r2SCAN gives CaMg6Y (P-6m2) a resistivity from phonons at 300 K (in the basal plane) of 20.59 μΩ cm, a resistivity from phonons at 300 K (along c) of 23.00 μΩ cm, an electron-phonon coupling constant λ of 0.315 and an electrons' mean free path at 300 K of 7.826 nm.